- free-standing (100) slab of polar orthorhombic (Pca21) ZrO2 with 6 cation layers, polar axis c, bare: r²SCAN+rVV10 (remark: not checked against measurements) ECoN in cation layer 1 from the surface (mean of both sides) 4.8, ECoN in cation layer 2 from the surface (mean of both sides) 6.0, ECoN in cation layer 3 from the surface (mean of both sides) 6.4
- amorphous InGaZnO4 with a low mass density of 5.24 g cm⁻³, Zn atom (neighbours O at 1.85, 1.86 and 2.00 Å; nearest metal Ga at 2.72 Å; 4.1 Å from the defect) at an O vacancy (charge +1; the missing O was bonded to 1 In, 1 Ga and 1 Zn; nearest metals In at 1.8 Å, Zn at 2.1 Å, Ga at 2.8 Å, In at 3.0 Å and Ga at 3.3 Å): LAK on r²SCAN geometries (remark: a learned potential made the glass; this form is never the stable one in HSE06) integrated s spin density within the atom's PAW sphere 0.005 electrons, p-orbital spin population in the atom's PAW sphere 0.003 electrons, on-site d spin population (PAW sphere) 0.000 electrons
- oxidation of the Si–H bond in the SiGe cluster model Si(GeH3)2(OH)–H by HO2⁻ in water, 3 further explicit waters, etchant at 1 mol/L, multistep oxidation: LC-ωPBE-D3(BJ)/SMD//B3LYP-D4 (remark: this method missed its lab check; the change with temperature is unreliable) log10(k_Eyring/s⁻¹) per bond at 80 °C with 1 mol/L etchant -1.4
- bare Ru(0001) surface, N atom (bonded to 2 C and Al, and to Ru of the surface; one of 3 alike) of intact adsorbed Al(NMe2)3, coverage 0.99 per nm²: r²SCAN ΔSCF on r²SCAN+rVV10 geometries (remark: not checked against measurements) core-level N 1s binding-energy shift (relative to N bonded to 2 C and Al in gaseous Al(NMe2)3, after adding the adsorbate-free surface's work function) 0.33 eV, initial-state part of the N 1s shift (relative to N bonded to 2 C and Al in gaseous Al(NMe2)3, after adding the adsorbate-free surface's work function) 2.92 eV, final-state (screening) part of the N 1s shift (relative to N bonded to 2 C and Al in gaseous Al(NMe2)3, after adding the adsorbate-free surface's work function) -2.59 eV
- gas-phase reaction WOBr2 → WBr2 + O: r²SCAN-D4//PBE0-D3(BJ) (remark: not checked against measurements; a ground state's spin is unsure) enthalpy change for the reaction at 298 K 747.8 kJ/mol
- B1 PbS, point defect Ta_i: r²SCAN+rVV10 with HSE06 band edges + a hydrogenic model with r²SCAN's band mass (remark: a lower state may be missing; spin-orbit coupling matters here, and is left out; less sure for a partly filled d or f shell; an unsure finite-size correction; this method missed its lab check) (5+/4+) thermodynamic transition level above the valence band edge 0.78 eV, (5+/4+) thermodynamic transition level below the conduction band edge 0.03 eV
- cyclo[CH2CH2CH2CH2CH2] adsorbed on Mo(111): detailed balance with unit sticking on r²SCAN+rVV10//rev-vdW-DF2 (remark: the same calculation in rev-vdW-DF2 missed its lab check on binding energies) log10(k_d/s⁻¹) for desorption at 200 °C 8.8, log10(k_d/s⁻¹) for desorption at 300 °C 9.9, log10(k_d/s⁻¹) for desorption at 400 °C 10.7
- Mo((CH3)3CN)(NH3) adsorbed on Mo/N-terminated β-Mo2N(001): rev-vdW-DF2 shortest bond between an Mo atom of the adsorbate and an Mo atom of the surface 2.39 Å, nearest-neighbour N_ads–Mo_surf distance 2.16 Å, maximum C–C bond distance in the adsorbate 1.54 Å, d_max(Mo-N) within the adsorbate 2.24 Å, carbon–nitrogen bond length in the adsorbate 1.49 Å
- MoO2Cl2 adsorbed on bare GaN(10-10), coverage 1.01 per nm², reacted: split into MoO2Cl (on Ga and N) and Cl (on Ga), 1 Mo-Cl bond opened: r²SCAN+rVV10 (remark: not checked against measurements; other products may be lower) reactive adsorption energy from the gas (negative if exothermic) -3.60 eV
- O vacancy with two H inside, in amorphous InGaO (cation ratio In:Ga = 1:2), mean over sites: HISS (remark: a learned potential made the glass; not checked against measurements) minimum single-hop migration barrier of H among metal sites, q = 0 1.09 eV
- Ga-Zn-O in the amorphous phase (Ga:Zn at. ratio 5:1), O atom (bonded to 2 Ga and 2 Zn; 2.45 Å from the defect) at an O vacancy (charge +2; the missing O was bonded to 4 Ga; nearest metals Ga at 1.9 Å, Ga at 2.1 Å, Ga at 2.2 Å, Ga at 2.4 Å and Ga at 3.6 Å): LAK on r²SCAN geometries (remark: such values missed their lab check; a learned potential made the glass) C_Q(¹⁷O) 3.63 MHz
- diamond cubic Si, Se_Si–S_Si center, charge 0, atom: S with 3 Si at 2.30 Å, part of the defect: PBEsol ΔSCF on r²SCAN geometries (remark: such values missed their lab check, which had only other elements; one k-point can split like atoms by about 0.3 eV; less sure, as charge may have moved towards the hole) S 2p binding energy minus that of sulfur substituting for silicon in charge state 0 -0.49 eV
- breaking of the silicon-silicon bond in SiF3-SiH3 (a molecular model of silicon) by the F⁻ ion in water, 3 further explicit waters, etchant at 1 mol/L, associative path: ωB97M-V/SMD//B3LYP-D4 (remark: this method missed its lab check) ΔE‡_elec(gas) contribution to ΔG‡ (25 °C) 126.2 kJ/mol, implicit-solvent correction to the activation free energy at 25 °C -50.7 kJ/mol, vibrational zero-point term in the activation Gibbs energy at T = 25 °C -4.7 kJ/mol, thermal contribution to the activation enthalpy (excluding zero-point energy) at 25 °C -4.0 kJ/mol, entropic contribution (−TΔS‡) to the Gibbs free energy of activation at 25 °C 7.7 kJ/mol
- amorphous oxide with a metal composition of In:Ga:Zn = 3:1:2, O atom (neighbours Ga at 1.82 Å (which has 4 O), Zn at 1.91 Å (4 O), In at 2.13 Å (6 O)), defect-free, quenched sample 7: r²SCAN (remark: not checked against measurements; a learned potential made the glass) initial-state O 1s core-level binding energy shift relative to the O average in the defect-free film -0.10 eV
- NiSi [Pnma], randomly placed interstitial H atoms, 3.1 per 100 lattice sites: LDA on PBEsol geometries DOS at E_F 0.27 states/(eV atom)
- intermetallic NiAl [#221], in tension along [110], other stresses relaxed: PBEsol Cauchy stress at 1% tensile strain 2.11 GPa, Cauchy stress at 2.5% tensile strain 5.28 GPa, Cauchy stress at 5% tensile strain 10.3 GPa, Cauchy stress at 7.5% tensile strain 14.8 GPa